First-principles data

## bare (100)-oriented germanium surface with asymmetric dimers in a primitive (2×2) pattern, surface Ge atom (bonded to 3 Ge, and to Al of the adsorbate; 0.3 Å below the adsorbate-free surface's top heavy atom) beside reacted AlMe3 (split into C2H6Al (on Ge) and CH3 (on Ge)), coverage 0.78 × 10¹⁴ cm⁻²
r2SCAN ΔSCF on r2SCAN+rVV10 geometries results
remark: its lab check passed, but had no case like this; a 3p hole stands in for the 3d one; other products may be lower
core-level Ge 3d5/2 binding energy (from the vacuum level of the adsorbate-free surface, calibrated to one measured line): 33.59 eV
core-level Ge 3d5/2 binding-energy shift (relative to the substrate's own line): -0.21 eV
initial-state part of the Ge 3d5/2 shift (relative to the substrate's own line): -0.25 eV
final-state (screening) part of the Ge 3d5/2 shift (relative to the substrate's own line): 0.04 eV

## (100)-oriented Si0.5Ge0.5 in the 2×1 dimer reconstruction with one chemisorbed H at every dimer atom, surface Ge atom (bonded to H, 2 Ge and Si; level with the surface's top heavy atom)
HSE06 ΔSCF on r2SCAN+rVV10 geometries results
remark: one random arrangement of the alloy; a 3p hole stands in for the 3d one
core-level Ge 3d5/2 binding energy (from the vacuum level, calibrated to one measured line): 33.91 eV
core-level Ge 3d5/2 binding-energy shift (relative to the substrate's own line): 0.22 eV